Simulation summary

| Compound | Space group | Method | Formation enthalpy [eV/atom] |
|---|---|---|---|
| tetragonal Rb2MnCl5Br | I4mm | r2SCAN meta-GGA | -1.71 |
| hexagonal tungsten tetraboride (WB4) | P63/mmc | DFT-LDA | -0.27 |